According to DFT (r2SCAN), the (10-10) surface of Mg3TiRh4 (space group R-3m) (6.3 Å film) has a surface energy per unit area of 2.07 J m-2.
According to DFT (r2SCAN), BiSr2KO5 (space group Immm) (remark: doubtful) has a harmonic mean of the directional hole effective masses of 2.468 m₀.
At the OFR2 level, a substitutional Mg impurity at the Si site (site 2 of 7) in Si7C (space group Pm) (1 in 28) (remark: doubtful: it includes the strain energy of another functional's geometry) shows an energy of substitution of 1.18 eV.
At the DFT (PBEsol) level, a neutral Pt vacancy defect in PtRh (space group P4/nmm) (32-atom cell, Rh-rich) shows a ΔEf of 1.40 eV.
According to hybrid DFT (HSE06), Mo5V4(110) (space group I4/mmm) (6.5 Å film) has a calculated energy gap of 0.00 eV.
According to DFT-LDA, a substitutional Ag impurity at the Hg site (site 2 of 2) in Mo2Hg2O7 (space group P-1) (1 in 8) has a total spin moment per cell of 0.943 μ_B and a maximum local spin moment of 0.311 μ_B.
According to PET-MAD-S 1.6 (machine-learned potential), InSc2N (space group P63/mmc) has a lowest optical phonon frequency at Γ (imaginary shown as negative) of 63.94 1/cm.
At the DFT (r2SCAN) level, TiWCoPt (space group Pmmm) shows a density of electronic states g(E) within roughly 0.4 eV on either side of the Fermi level of 0.823 states/eV per atom.
At the OFR2 level, FeRuSi (space group Cmcm) shows a density of electronic states g(E) within roughly 0.2 eV on either side of the Fermi level of 0.776 states/eV per atom, an electron spin polarization in an energy window around EF of -18.08 % and a maximum local spin moment of 1.990 μ_B.
At the DFT-LDA level, a substitutional Cd impurity at the In site in SnInAg (space group F-43m) (1 in 8) (remark: doubtful) shows a density of electronic states g(E) within roughly 0.4 eV on either side of the Fermi level of 0.388 states/eV per atom.
According to r²SCAN+D3(BJ)+SOC, the (001) surface of ZrTa5Mo6 (space group Immm) (13.6 Å film) has a work function of 4.74 eV.
At the hybrid DFT (HSE06) level, Mn5FeGeGa (space group Amm2) (remark: doubtful) shows a heat of formation of -0.04 eV atom⁻¹.
According to hybrid DFT (HSE06), Re substituting for Si (site 2 of 3) in open-framework Si (Si24) (space group Cmcm) (1 in 36) has an energy of substitution of 3.30 eV.
According to PET-OMat-S (machine-learned potential), a substitutional Ga impurity at the Cu site in infinite-layer CuSrO2 (1 in 8) has an energy of substitution of -1.62 eV.
At the DFT (r2SCAN) level, Ga2Mn2Ge (space group P-3m1) (remark: doubtful) shows an average volume per atom of 15.3 A^3/atom.
According to r²SCAN+rVV10, Ti3MgO6(11-20) (space group R-3) (10.3 Å film) has a surface energy per unit area of 1.63 J m-2.
At the DFT (r2SCAN) level, a substitutional Al impurity at the Ni site in Ni2Si3 (space group P63/mmc) (1 in 12) shows an energy of substitution of 1.83 eV.
At the DFT (r2SCAN) level, a neutral Pt vacancy defect (site 5 of 5) in Pt8Y2P (space group Cm) (33-atom cell) shows an average outward displacement of the defect's nearest neighbors of -0.082 Å and a largest atomic shift in the host crystal of 0.142 Å.
According to hybrid DFT (HSE06), Zn5STe4(100) (space group Imm2) (6.3 Å film) has a surface energy per unit area of 0.30 J m-2.
At the DFT (PBEsol) level, SnZr2(100) (space group I4/mmm) (9.3 Å film) shows a calculated energy gap of 0.00 eV.
According to DFT (r2SCAN), the (001) surface of HfW2TiO8 (space group Immm) (10.3 Å film) has a work function of 4.90 eV.
According to HLE16, AlCuSSe (space group Cc) has a harmonic mean of the directional hole effective masses of 0.919 m₀.
According to MS-PBEl, Sn2Au9W (space group R3) (far pair) has a density of electronic states g(E) within roughly 0.4 eV on either side of the Fermi level of 0.475 states/eV per atom.
According to hybrid DFT (HSE06), a neutral In vacancy defect in InY2La (space group I-4m2) (36-atom cell) has a density of electronic states g(E) within roughly 0.4 eV on either side of the Fermi level of 0.969 states/eV per atom.